First-principles data

Ga-doped polar orthorhombic ZrO2 (Pca2₁) with Ga on 6.25% of cation sites and charge-compensating vacancies on 1.56% of O sites, (001) film at -3% biaxial strain, one quasi-random Zr30Ga2O63 cell, single domain, axis 1 the long one and 3 along the polarization as counted from fluorite / r2SCAN+rVV10 (remark: not checked against measurements) / C44: 76 GPa / C55: 79 GPa / C66: 128 GPa
Y-doped polar orthorhombic Hf0.5Zr0.5O2 (Pca2₁) with Y on 6.25% of cation sites and charge-compensating vacancies on 1.56% of O sites, (111) film at -2% biaxial strain, one quasi-random Hf15Zr15Y2O63 cell, single domain, axis 1 the long one and 3 along the polarization as counted from fluorite / GGA-PBEsol (remark: not checked against measurements) / C44: 82 GPa / C55: 82 GPa / C66: 118 GPa
Ti-doped polar orthorhombic Hf0.5Zr0.5O2 (Pca2₁) with Ti on 6.25% of cation sites, (111) film at +3% biaxial strain, one quasi-random Hf15Zr15Ti2O64 cell, single domain, axis 1 the long one and 3 along the polarization as counted from fluorite / r2SCAN+rVV10 (remark: not checked against measurements; linear only in small strains) / C44: 72 GPa / C55: -202 GPa / C66: 76 GPa
HfO2, polar orthorhombic phase (Pca21), (011) film at 0% biaxial strain, single domain, axis 1 the long one and 3 along the polarization as counted from fluorite / r2SCAN+rVV10 (remark: not checked against measurements) / C44: 99 GPa / C55: 100 GPa / C66: 143 GPa
Pca2₁ ZrO2 with Al on 12.5% and Ta on 12.5% of the cation sites, stress-free, one quasi-random Zr24Al4Ta4O64 cell, single domain, axis 1 the long one and 3 along the polarization as counted from fluorite / r2SCAN+rVV10 (remark: not checked against measurements) / C44: 72 GPa / C55: 50 GPa / C66: 89 GPa
Pca2₁ Hf0.5Zr0.5O2 with Gd on 12.5% and Nb on 12.5% of the cation sites, stress-free, one quasi-random Hf12Zr12Gd4Nb4O64 cell, single domain, axis 1 the long one and 3 along the polarization as counted from fluorite / DFT-LDA (remark: not checked against measurements) / C44: 84 GPa / C55: 86 GPa / C66: 126 GPa
Ce-doped polar orthorhombic ZrO2 (Pca2₁) with Ce on 6.25% of cation sites, (001) film at -3% biaxial strain, one quasi-random Zr30Ce2O64 cell, single domain, axis 1 the long one and 3 along the polarization as counted from fluorite / DFT-LDA (remark: not checked against measurements) / C44: 87 GPa / C55: 99 GPa / C66: 147 GPa
Ba-doped polar orthorhombic Hf0.5Zr0.5O2 (Pca2₁) with Ba on 3.12% of cation sites and charge-compensating vacancies on 1.56% of O sites, (111) film at -2% biaxial strain, one quasi-random Zr16Hf15BaO63 cell, single domain, axis 1 the long one and 3 along the polarization as counted from fluorite / DFT-LDA (remark: not checked against measurements) / C44: 91 GPa / C55: 99 GPa / C66: 129 GPa